Calculated properties

formula, case, functional, remark, result
"transfer of the cyclic CCHCHCHCH ligand from adsorbed Ir(cyclo[CCHCHCHCH])(C₂H₄)₂ to the Ir(100) surface, giving Ir(C₂H₄)₂* and cyclo[CCHCHCHCH]*", -, harmonic transition-state theory on optB88-vdW//rev-vdW-DF2, the same calculation in rev-vdW-DF2 missed its lab check on barriers; a bond is so stretched that an adsorbate may be little more than its pieces, "log10 of the backward rate constant in s⁻¹ (300 °C, per site at unit coverages) 7.3"
N₂O(ads) → N₂(ads) + O(ads) on Mo(110) at an O precoverage of 10.7 nm⁻², A = 1.12 nm², harmonic transition-state theory on r²SCAN+rVV10//rev-vdW-DF2, "the same calculation in rev-vdW-DF2 missed its lab check on clean surfaces' barriers; the layer has a lower arrangement that the search missed; the layer rearranges into a higher form than its reference, and a lower one may exist", "log10 of the backward rate constant in s⁻¹ (300 °C, per site at unit coverages) -16.9; log10 of the reaction probability per collision from the gas (300 °C, if the layer doesn't block it) 0.0"
the reaction WCl6* + Si* → WCl5* + SiCl* on Si-terminated tetragonal WSi2(112) precovered with 14.5 Si per nm², 1.24 nm² cell, harmonic transition-state theory on r²SCAN+rVV10//rev-vdW-DF2, the same calculation in rev-vdW-DF2 missed its lab check on clean surfaces' barriers; the surface itself rearranges; the layer rearranges into a lower form than its reference; the search may have missed a lower arrangement of the layer, "log10 of the backward rate constant in s⁻¹ (300 °C, per site at unit coverages) -9.9"
the reaction AlH(CH3)2* → AlH(CH3)* + CH3* on Al/Ni-terminated NiAl(110) precovered with 7.5 CH3 per nm², 0.94 nm² cell, harmonic transition-state theory on optB88-vdW//rev-vdW-DF2, "the same calculation in rev-vdW-DF2 missed its lab check on clean surfaces' barriers; the layer rearranges into a lower form than its reference; the barrier may be far too high, as the path may not begin at the reactant's lowest pose; counts from the reactant's rearranged layer; the top may be too high, as its layer is in a higher form than the reactant's", "log10 of the backward rate constant in s⁻¹ (300 °C, per site at unit coverages) 3.6"
the reaction HI* → H* + I* on Ru(0001) precovered with 9.8 CO per nm², 1.02 nm² cell, harmonic transition-state theory on RPBE//rev-vdW-DF2, the saddle is mainly another motion than the bond's breaking, "log10 of the backward rate constant in s⁻¹ (300 °C, per site at unit coverages) -0.4"
reaction Ti(N(CH3)2)3(Cp)* → Ti(CH3NCH2)(N(CH3)2)2(Cp)* + H* on Si/Ti-terminated C54-TiSi2(131) (axes a < b < c), -, harmonic transition-state theory on RPBE//rev-vdW-DF2, "a bond is so stretched that an adsorbate may be little more than its pieces; the barrier may be too low, as DFT didn't follow the whole path", "log10 of the backward rate constant in s⁻¹ (300 °C, per site at unit coverages) 5.4"
RuH(PF₃)* dissociation into RuH* and PF₃* on the Al/Ru-terminated RuAl(110) surface, -, harmonic transition-state theory on optB88-vdW//rev-vdW-DF2, the same calculation in rev-vdW-DF2 missed its lab check on barriers; the saddle has no imaginary mode on a rigid slab, "log10 of the backward rate constant in s⁻¹ (300 °C, per site at unit coverages) 12.0"
elementary step CFCCHC(CF₂)O* → CF₂CCHCCF* + O* on the Al/Cu-terminated θ-CuAl₂(101) surface, -, harmonic transition-state theory on r²SCAN+rVV10//rev-vdW-DF2, the same calculation in rev-vdW-DF2 missed its lab check on barriers, "log10 of the backward rate constant in s⁻¹ (300 °C, per site at unit coverages) -3.8"
conversion of surface-bound Zn(C₂H₅)₂ and WCl₆ into surface-bound Zn(C₂H₅)₂Cl and WCl₅ on W(110), -, harmonic transition-state theory on rev-vdW-DF2, "this method missed its lab check on barriers; a bond is so stretched that an adsorbate may be little more than its pieces; only an estimate, as no saddle converged", "log10 of the backward rate constant in s⁻¹ (300 °C, per site at unit coverages) -13.1"
the reaction ScCp2* + AlH(CH3)2Cl* → Sc(CH3)Cp2* + AlH(CH3)Cl* on Al/Sc-terminated Al3Sc(111), -, harmonic transition-state theory on r²SCAN+rVV10//rev-vdW-DF2, "the same calculation in rev-vdW-DF2 missed its lab check on barriers; an adsorbate's ring lies on the surface, and has nearly left its metal; only an estimate, as no saddle converged", "log10 of the backward rate constant in s⁻¹ (300 °C, per site at unit coverages) 5.1"
reaction SiH4* + Cl* → SiH3* + HCl* on Si-terminated PtSi(011) (axes b < a < c) precovered with 6.3 Cl per nm², A = 1.58 nm², harmonic transition-state theory on RPBE//rev-vdW-DF2, "the surface itself rearranges; only an estimate, as no saddle converged", "log10 of the backward rate constant in s⁻¹ (300 °C, per site at unit coverages) -1.4"
adsorbed Si₂H₆ → adsorbed SiH₃SiH₂ + adsorbed H on Co/Si-terminated CoSi(100) bearing 0.6 iPr-dad ligands per nm², "1.56 nm² cell, iPr-dad: 1,4-diisopropyl-1,4-diazabutadiene", harmonic transition-state theory on rev-vdW-DF2, this method missed its lab check on clean surfaces' barriers, "log10 of the backward rate constant in s⁻¹ (300 °C, per site at unit coverages) 5.1; log10 of the reaction probability per collision from the gas (300 °C, if the layer doesn't block it) 0.0"
SiHSiH* dissociation to 2 SiH* on Rh(100), -, harmonic transition-state theory on RPBE//rev-vdW-DF2, -, "log10 of the backward rate constant in s⁻¹ (300 °C, per site at unit coverages) 2.4"
NH₃* + Br* → NH₂* + HBr* on ScSi(010) (axes c < a < b) with mixed Sc/Si termination, -, harmonic transition-state theory on optB88-vdW//rev-vdW-DF2, the same calculation in rev-vdW-DF2 missed its lab check on barriers, "log10 of the backward rate constant in s⁻¹ (300 °C, per site at unit coverages) 7.4"
reaction SiH3CH3* → CH3* + SiH3* on Si-terminated MnP-type RhSi(011) (axes b < a < c) precovered with 8.8 Cl per nm², A = 1.58 nm², harmonic transition-state theory on optB88-vdW//rev-vdW-DF2, the same calculation in rev-vdW-DF2 missed its lab check on clean surfaces' barriers; the saddle has no imaginary mode on a rigid slab, "log10 of the backward rate constant in s⁻¹ (300 °C, per site at unit coverages) 2.1; log10 of the reaction probability per collision from the gas (300 °C, if the layer doesn't block it) -11.0"
the reaction Al(CH3)I* → Al(CH3)* + I* on Al-terminated D023-ZrAl3(110), -, harmonic transition-state theory on r²SCAN+rVV10//rev-vdW-DF2, the same calculation in rev-vdW-DF2 missed its lab check on barriers; no saddle was found on the path, "log10 of the backward rate constant in s⁻¹ (300 °C, per site at unit coverages) 10.2"